| Compound | System | Theory | Remark | Result |
|---|---|---|---|---|
| alpha-aluminum oxide | interstitial silicon atom | G₀W₀@r2SCAN + r2SCAN relaxation energies | a lower state may be missing; an unsure finite-size correction; the host's gap may be too narrow; not converged with the cell's size; not checked against measurements | (4+/3+) CTL above the VBM 4.92 eV; (3+/2+) CTL above the VBM 5.21 eV |
| CHCCHCHCCH on W(110) | - | detailed balance with unit sticking on r2SCAN+rVV10//rev-vdW-DF2 | the same calculation in rev-vdW-DF2 missed its lab check on binding energies | log10 of the desorption rate constant in s⁻¹ at 200 °C -79.7; log10 of the desorption rate constant in s⁻¹ at 300 °C -62.2; log10 of the desorption rate constant in s⁻¹ at 400 °C -49.9 |
| reaction HfClBr<sub>3</sub>(g) + e⁻ → HfClBr<sub>2</sub>(g) + Br⁻(g) | - | r2SCAN-D4//ωB97X-D3(BJ) | not checked against measurements | 0 K thermochemical threshold energy 1.24 eV |
| reaction Ru(Me-amd)2(CO)2* → Ru(CH3NC(CH3)NCH2)(Me-amd)(CO)2* + H* on Ru(0001) | Me-amd: N,N'-dimethylacetamidinate | r2SCAN+rVV10//rev-vdW-DF2 | this method puts whole depositions too far uphill | surface reaction energy ΔE, each adsorbate in its own cell -1.71 eV |
| P42/nmc tetragonal Hf<sub>0.5</sub>Zr<sub>0.5</sub>O<sub>2</sub> containing 3.12% germanium on the metal sites | fully relaxed, single Zr<sub>16</sub>Hf<sub>15</sub>GeO<sub>64</sub> SQS | DFT-HSE06 | not checked against measurements | mean high-frequency relative permittivity 4.58 |
| the gas-phase reaction Ta(nPr)F4 → TaHF4 + propene | - | ωB97M(2)//PBE0-D3(BJ) | not checked against measurements; the saddle lies below the separated products | single-step barrier height in enthalpy at 298 K 125.6 kJ mol⁻¹ |
| wurtzite GaN with Sr on 4.17% of the cation sites and Si on 4.17% of the cation sites | stress-free, one quasi-random Ga44Sr2Si2N48 cell | DFT-HSE06 | this method missed its lab check | calculated electronic band gap (counting any defect levels) 2.9 eV |
| amorphous indium gallium zinc oxide with an atomic ratio of In:Ga:Zn = 1:1:2 | O atom (bonded to 1 In, 1 Ga and 2 Zn; 3.23 Å from the defect) at an O vacancy (charge 0; the missing O was bonded to 1 In, 1 Ga and 2 Zn; nearest metals In at 1.5 Å, Zn at 2.2 Å, Zn at 2.3 Å, Ga at 2.7 Å and Zn at 3.5 Å) | DFT-r2SCAN | not checked against measurements; a learned potential made the glass; with the core hole its sign may differ | O 1s binding energy shift in the initial-state approximation, relative to the O mean in the pristine film 0.10 eV; initial-state ΔBE(O 1s) vs. the same atom without the defect -0.04 eV |